Simulation summary

formula; case; theory; remark; reaction energy to the separated products [eV]; reaction energy to separated products at the most favorable site found [eV]; surface reaction energy excluding product desorption [eV]; desorption energy of the volatile product [eV]
a-SiO2 with 4.1 OH/nm²; "reaction O-H* + O-WCl4* → (O)2WCl3* + HCl (later ligand exchange; following O-H* + WCl5 → O-WCl4* + HCl; the grafted W is bonded to one O and one OH of the surface), lateral cell area of 1.45 nm²"; HSE06-D3(BJ)//r2SCAN+rVV10; "not checked against measurements; one patch of a glass that a learned potential made"; 0.97; 0.90; 0.64; 0.33